{"formula": "Fr₅CuO₂Te", "sg": "P4/mmm", "xc": "r2SCAN+rVV10", "3d orbital population per Cu atom (occupied states)": 9.5, "occupied Cu 3d band center relative to the valence band maximum [eV]": -2.00, "2p orbital population per O atom (occupied states)": 5.3, "occupied O 2p band center relative to the valence band maximum [eV]": -2.22, "5s orbital population per Te atom (occupied states)": 1.9, "occupied Te 5s band center relative to the valence band maximum [eV]": -10.34}
{"formula": "YCuMgSe₃", "sg": "Cmcm", "xc": "r²SCAN", "4d orbital population per Y atom (occupied states)": 1.9, "3d orbital population per Cu atom (occupied states)": 9.7, "occupied Cu 3d band center relative to the valence band maximum [eV]": -2.20, "4p orbital population per Se atom (occupied states)": 4.9, "occupied Se 4p band center relative to the valence band maximum [eV]": -3.13}